DFT results

r2SCAN+rVV10 predicts that a single Fe adatom on bare CoSi2(111), ending in a Si-Co-Si trilayer has a shortest distance to an Co atom at the transition state of the lowest-barrier hop of 2.22 angstrom, a vertical distance above the clean surface's outermost atom at the saddle of the minimum-barrier hop of 1.40 angstrom, a Bader charge at the saddle point for the most favorable hop of 0.44 e and an absolute Hirshfeld spin moment of the adatom at the saddle point of the easiest hop of 3.34 Bohr magnetons.